DFT results

Task: estimate the GGA-PBEsol result for gold replacing copper (Au_{Cu}) in K2NaCuF6 elpasolite (on 1 of 4 sublattice sites).
Answer: net spin moment of the cell 4 μB and largest spin moment on one atom 1.088 μB